Computed values

Formula, System, Method, Remark, Molecular Bader charge [e], Maximum bond length in the molecule [Å], Largest single-atom displacement of the glass network [Å], Energy cost of deforming the glass [eV]
a-In2O3, "one H2O molecule, at rest in the lowest-energy site of one cell, centered 2.03 Å from the nearest atom of the pristine glass, shortest contact H–O 1.31 Å", r²SCAN+rVV10, "a learned potential made the glass; bonds of the glass change; for the intact gas, which may also react with the glass; the energy may include a settling of the glass", -0.06, 1.073, 0.47, 0.66